Simulation summary

| Crystal | Symmetry | Method | Shortest distance from In to its first shell of neighbours [Å] | Longest distance from In to its first shell of neighbours [Å] |
|---|---|---|---|---|
| NaLiAg2In4S8 | C2 | DFT-PBEsol | 2.449 | 2.493 |
| In<sub>3</sub>Al<sub>3</sub>PAs<sub>5</sub> | Cm | DFT-PBEsol | 2.565 | 2.643 |
| ordered YSc<sub>0.5</sub>In<sub>0.5</sub>N<sub>2</sub> | Cm | DFT-PBEsol | 2.320 | 2.551 |
| ordered In<sub>0.25</sub>Ga<sub>0.375</sub>Al<sub>0.375</sub>N | Pm | DFT-PBEsol | 2.087 | 2.153 |
| Sc2InAlN4 | C2/m | DFT-PBE | 2.273 | 2.304 |
| In<sub>4</sub>Ga<sub>2</sub>P<sub>3</sub>As<sub>3</sub> | Cm | DFT-PBEsol | 2.530 | 2.617 |
| In<sub>2</sub>GaSe<sub>3</sub> (indium gallium selenide) | C2/m | PBE+D3(BJ) | 2.676 | 2.740 |
| InAl<sub>2</sub>N<sub>3</sub> (indium aluminum nitride) | Cc | DFT-PBEsol | 2.128 | 2.169 |